First-principles data

Task: estimate the r2SCAN+rVV10 shifted to the HSE06 gap result for Ba3Al2As4 (space group C2/c).
Answer: calculated onset above band gap 0.39 eV, onset of direct absorption at 10 per μm 2.29 eV, direct absorption at 589 nm 4.7 per μm and efficiency of an ideal solar cell 0.5 μm thick by direct absorption 20.5 %

Task: estimate the r2SCAN+rVV10 shifted to the HSE06 gap result for triclinic C15H10ClN3O5 (space group P-1).
Answer: calculated onset above band gap 0.03 eV, onset of direct absorption at 10 per μm 3.17 eV, direct absorption at 589 nm 0.75 per μm and efficiency of an ideal solar cell 0.5 μm thick by direct absorption 13.1 %

Q: What does r2SCAN+rVV10 shifted to the HSE06 gap give for TlScP2Se7 (space group C2)?
A: The calculated onset above band gap is 0.03 eV, the onset of direct absorption at 10 per μm is 2.72 eV, the direct absorption at 589 nm is 0.00 per μm and the efficiency of an ideal solar cell 0.5 μm thick by direct absorption is 15.6 %.

Task: estimate the r2SCAN+rVV10 shifted to the HSE06 gap result for rhombohedral Zn4TeSe3 (space group R3m).
Answer: calculated onset above band gap 0.68 eV, onset of direct absorption at 10 per μm 3.58 eV, direct absorption at 589 nm 0.69 per μm and efficiency of an ideal solar cell 0.5 μm thick by direct absorption 18.7 %

Q: What does r2SCAN+rVV10 shifted to the HSE06 gap give for monoclinic Na3LaNp2Se6 (space group C2/m)?
A: The calculated onset above band gap is 0.48 eV, the onset of direct absorption at 10 per μm is 2.25 eV, the direct absorption at 589 nm is 7.3 per μm and the efficiency of an ideal solar cell 0.5 μm thick by direct absorption is 16.8 %.

Task: estimate the r2SCAN+rVV10 shifted to the HSE06 gap result for orthorhombic Pb4SeBr6 (space group Imm2).
Answer: calculated onset above band gap 0.10 eV, onset of direct absorption at 10 per μm 3.28 eV, direct absorption at 589 nm 0.00 per μm and efficiency of an ideal solar cell 0.5 μm thick by direct absorption 6.7 %

Task: estimate the r2SCAN+rVV10 shifted to the HSE06 gap result for tetragonal lead telluride (PbTe) (space group I4/mmm).
Answer: calculated onset above band gap 1.30 eV, onset of direct absorption at 10 per μm 1.93 eV and efficiency of an ideal solar cell 0.5 μm thick by direct absorption 4.2 %

Q: What does r2SCAN+rVV10 shifted to the HSE06 gap give for monoclinic cerium tetrabromide (CeBr4) (space group C2/m)?
A: The calculated onset above band gap is 0.05 eV, the onset of direct absorption at 10 per μm is 2.18 eV, the direct absorption at 589 nm is 1.9 per μm and the efficiency of an ideal solar cell 0.5 μm thick by direct absorption is 20.4 %.